Computed values

According to G₀W₀@r2SCAN+U, LiNiMnO₄ in Imma (start: r²SCAN+U) has an E_g (G₀W₀ on r²SCAN+U) of 1.20 eV, a spin-conserving E_g^dir (G0W0/r²SCAN+U) of 1.57 eV, a conduction-band-edge exchange splitting Δ_ex (G₀W₀/r²SCAN+U) of 1.08 eV and a quasiparticle spin splitting of the VB edge in r²SCAN+U-based G_0W_0 of 0.96 eV.